Computed values

Q: What does OFR2 give for the hafnium titanium platinum antimonide HfTi2Pt4Sb4 in Ama2 (remark: doubtful: it includes the strain energy of another functional's geometry)?
A: The formation energy is -0.84 eV/atom.

Task: estimate the revTPSS result for AgBi3As2Te2 in P-4m2 (remark: doubtful: it includes the strain energy of another functional's geometry).
Answer: formation energy 0.17 eV/atom